Computed values

a Σ9(114) grain boundary in Mo with O in hole 1 and C in hole 3 was studied in PET-MAD (a learned potential), where its E_seg per defect equals -1.86 eV, its GB energy equals -0.974 J m⁻² and its excess free volume equals 0.698 Å.
Within PET-MAD (a learned potential), the Ru(10-11) GB with B_i at site 1 is found to have an E_seg per defect of -1.12 eV, a GB energy of -0.961 J m⁻² and an excess free volume of 0.500 Å.
Within a tunnelling model on r2SCAN (VASP, unrelaxed), substitutional As on Si site 2 (2 Ge and 2 Si neighbors) in layer 3 of the a-Ti0.62(Si,Ge)0.38/Si0.5Ge0.5 interface (sample 1) is found to have a log10 of the specific contact resistivity in Ω·cm² of -9.40.
Within r2SCAN meta-GGA, B for Si in plane 3 (site 2, with 2 Ge and 2 Si as neighbours) at a contact of amorphous Ti0.62(Si,Ge)0.38 on Si0.5Ge0.5, sample 1 is found to have a dopant-induced volume change ΔV of -11.2 Å^3, an energy remaining after the dopant is removed of 4e-05 eV and a magnitude of the residual volume change ΔV_res after dopant removal of 0.028 Å^3.
Within PET-MAD (a learned potential, unrelaxed), C_Si at the a-Ti0.62(Si,Ge)0.38/Si0.5Ge0.5 contact (sample 3, plane 1, site 1, neighbors: 3 Ti, 2 Ge, 1 Si) is found to have a segregation energy relative to the bulk of 0.0851 eV.
Within PET-MAD (a learned potential), B hopping along Si⁰-Si²⁺-O at a Si(001)/SiO2 interface, model B (entry 55: Si-Si 2.36 Å, Si-O-Si 153°) is found to have a reaction energy of the hop of -0.708 eV and a migration barrier of 1.29 eV.
Within r2SCAN meta-GGA, Mo Σ13(510) GB (×2 cell) + S_i (site 1) + O_i (site 2) is found to have an E_seg per defect of -2.83 eV, a GB energy of 0.167 J m⁻², an excess free volume of 0.560 Å and a resistance-area product of 0.9481 fΩ m².
P hopping along Si³⁺-O-Si³⁺ at a Si(111)/SiO2 interface, model A (across 14: Si-O-Si 136°) at -7.0% strain with charge +1 was studied in HSE06 hybrid DFT, where its defect formation energy E_form (atom referenced to its energy in c-Si, reference host in the same charge state) equals 3.00 eV, its reaction energy of the hop equals 0.208 eV and its migration barrier equals 0.85 eV.
Within r2SCAN meta-GGA, a Σ11(113) grain boundary in Co with P for its tight atom is found to have an E_seg per defect of -0.244 eV, a GB energy of 0.174 J m⁻² and an excess free volume of 0.997 Å.
oxygen on Nb(110), after 30 L of O2 at 400 K was studied in kinetic Monte Carlo on the mean of r2SCAN and BEEF-vdW (remark: a bulk oxide is more stable), where its O* coverage equals 0.86 ML.
Within r2SCAN (CP2K, on a learned potential's structure), the Cu Σ17(530) GB with interstitial S at site 1 is found to have a resistance-area product of 0.4947 fΩ m².
Within PET-MAD (a learned potential), a Σ11(113) CSL boundary in Cu decorated with B in interstice 1 and H in interstice 3 is found to have an E_seg per defect of -0.346 eV, a GB energy of -0.704 J m⁻² and an excess free volume of 0.869 Å.
Within r2SCAN meta-GGA, the O-segregated Σ3(112) Cu GB (2-fold cell, interstitial site 3) is found to have an E_seg per defect of -0.872 eV, a GB energy of 0.232 J m⁻², an excess free volume of 0.453 Å and a resistance-area product of 0.6248 fΩ m².
Se_Si at the a-Ti0.50(Si,Ge)0.50/Si0.5Ge0.5 contact (sample 6, plane 1, site 1, neighbors: 3 Ti, 2 Ge, 1 Si) was studied in PET-MAD (a learned potential, unrelaxed), where its segregation energy relative to the bulk equals -1.52 eV.
a Σ3(112) Ir GB with P inserted in cavity 1 was studied in PET-MAD (a learned potential), where its E_seg per defect equals -0.864 eV, its GB energy equals 0.0808 J m⁻² and its excess free volume equals 0.765 Å.
Within OrbMol (a learned potential, on PBE0 structures), H3Sn–Cl bond insertion by SiF(OH) is found to have a complex binding energy of 14.47 kJ/mol, an E(TS) − E(separated reactants) for insertion of 17.28 kJ/mol and an E(products) − E(reactants) of -138.10 kJ/mol.
Within HSE06 (CP2K, on a learned potential's structure), Si diffusion at the SiO2/Si(001) interface via the O–Si⁴⁺–O path (model A, hop around site 18, ∠Si–O–Si = 144° and 154°) is found to have a ΔEf referenced to the same atom in the Si crystal of 2.88 eV and a reaction energy of the hop of 1.18 eV.
O2 interacting with the -3%-strained Re(0001) slab carrying 3/4 ML of chemisorbed oxygen was studied in r2SCAN (VASP), where its activation energy for O2 dissociation equals 0.37 eV, its E_ads(O2, dissociative) equals -6.33 eV and its work function prior to adsorption of O2 equals 6.36 eV.
O2 interacting with the -4.5%-strained W(110) slab carrying 3/4 ML of chemisorbed oxygen was studied in BEEF-vdW (VASP), where its activation energy for O2 dissociation equals 0.00 eV, its E_ads(O2, dissociative) equals -6.47 eV and its work function prior to adsorption of O2 equals 6.50 eV.
oxygen on a monolayer of Al on Ag on Pt(111) at +10% strain was studied in r2SCAN (our DFT code, free layers: 2, k points: 12, layers: 4, spin orbit: False), where its energy of adsorption of oxygen at 1/4 ML surface coverage equals -4.48 eV and its incremental adsorption energy of O from 1/4 to 1/2 ML coverage equals -4.89 eV.
the second structural variant of the Σ5 (100) twist boundary in copper was studied in r2SCAN (our DFT code, on a learned potential's structure, coarse mesh), where its GB energy equals 1.11 J m⁻².
Within PET-MAD (a learned potential), Ge hopping along Si⁴⁺-O-Si⁴⁺ in amorphous SiO2 with an oxygen vacancy (across 47: Si-O-Si 167°) at +4.0% strain is found to have a ΔEf referenced to the same atom in the Si crystal of 2.70 eV and a reaction energy of the hop of -0.215 eV.
the insertion Al(CH3) + H3SiH2Si–OSiH3 → H3SiH2Si–Al(CH3)–OSiH3 was studied in MP2 (Psi4), where its complex binding energy equals 20.91 kJ/mol, its E(TS) − E(separated reactants) for insertion equals -8.95 kJ/mol and its E(products) − E(reactants) equals -193.51 kJ/mol.
S substituting for Si in plane 1 (site 1, 4 Si neighbors) at the a-Ti0.33Si0.67/Si interface, sample 4 was studied in PET-MAD (a learned potential, unrelaxed), where its segregation energy relative to the bulk equals -0.949 eV.
Within PET-MAD (a learned potential), the H-segregated Σ5(310) boundary in W (interstitial position 1) is found to have an E_seg per defect of -1.05 eV and an excess free volume of 0.393 Å.
atomic oxygen on the Co monolayer supported on Re(0001) at a strain of -4.8% was studied in the mean of r2SCAN and BEEF-vdW, where its energy of adsorption of oxygen at 1/4 ML surface coverage equals -2.89 eV, its incremental adsorption energy of O from 1/4 to 1/2 ML coverage equals -2.16 eV, its differential Ead of O (θ from 1/2 to 1 ML) equals -1.35 eV, its ΔΦ at 1/4 ML equals 0.75 eV and its energy change ΔE for reversing the order of the top two layers beneath an oxygen adlayer equals -0.051 eV per atom.
O hopping along Si²⁺-NH(for O)-Si⁴⁺ at a Si(001)/SiO2 interface, model B (across 20: Si-O-Si 149°) at +6.0% strain with charge +1 was studied in PET-MAD (a learned potential), where its defect formation energy E_form (atom referenced to its energy in c-Si, reference host in the same charge state) equals 2.63 eV and its migration barrier equals 1.35 eV.
atomic oxygen on the Al monolayer supported on Re(0001) at a strain of -2.5% was studied in PET-MAD (a learned potential), where its energy of adsorption of oxygen at 1/4 ML surface coverage equals -5.45 eV, its incremental adsorption energy of O from 1/4 to 1/2 ML coverage equals -5.04 eV, its differential Ead of O (θ from 1/2 to 1 ML) equals -5.93 eV and its surface-normal vibrational wavenumber of O at 1/4 ML equals 426 cm-1.
Within PET-MAD (a learned potential), a Σ3 twist (110) grain boundary in Mo with its roomy atom taken out and its tight atom taken out is found to have an E_seg per defect of -0.843 eV and an excess free volume of 0.308 Å.
B hopping along CH2(for O)-Si⁴⁺-O at a thick rough Si(001)/SiO2 interface, model C (around 34: Si-O-Si 150° and 149°) was studied in PET-MAD (a learned potential), where its reaction energy of the hop equals -1.56 eV and its migration barrier equals 1.23 eV.
Within PET-MAD (a learned potential), the Mo Σ13(320) GB with co-segregated interstitial S (site 1) and interstitial C (site 2) is found to have an E_seg per defect of -2.05 eV and an excess free volume of 0.504 Å.
Within PET-MAD (a learned potential), the C-doped Σ13(510) boundary of copper (C in interstice 2, large-volume Cu site vacant) is found to have an E_seg per defect of -0.132 eV, a GB energy of 1.38 J m⁻² and an excess free volume of 0.745 Å.